First-principles data

Crystal	Symmetry	Functional	Magnetic moment [μB/atom]
Zn₃BaO₄	P3₁21	r²SCAN+rVV10	0.00
ThSc₈Ge₂S₈	P2/m	r2SCAN meta-GGA	0.00
NiHfB	Pnma	r2SCAN meta-GGA	0.00
BaV4C4	P-42m	r2SCAN meta-GGA	0.00
Ir₄Rh	I4/m	r2SCAN meta-GGA	0.00
SnGe4Si3	P-43m	HSE06 hybrid DFT	0.00
Sr₈LiNaSi₂S₈	C2	r²SCANh	0.00
BiAu4Sb4P7F48	P1	HSE06+D3	0.00